Calculated properties

formula  symmetry  system  functional  remark  equilibrium activation energy of diffusion by vacancies, from its most stable site [eV]
Mo (molybdenum)  Im-3m, No. 229  dissolved Ag  optB86b-vdW on r²SCAN geometries  the same calculation in r2SCAN missed its lab check on differences between solutes  3.60